Simulation summary

When ordered Ge0.625Si0.375 in R3m, no. 160 (+2.25% strain applied along the [0001] axis) is calculated with GFN1-xTB (tight binding), the strain-induced change in total energy is 4.112 meV per atom and the uniaxial stress σ (positive in tension) is 2.475 GPa.